compound  case  functional  remark  segregation energy relative to a substitutional site in bulk Mo (negative = favorable segregation) [eV]
V at the Σ9 symmetric tilt boundary with GB plane (114) and tilt axis [1-10] in bcc Mo  Mo substitutional site, 1.3 Å off the boundary plane, 1 solute/0.84 nm²  r2SCAN meta-GGA  this method missed its lab check  0.14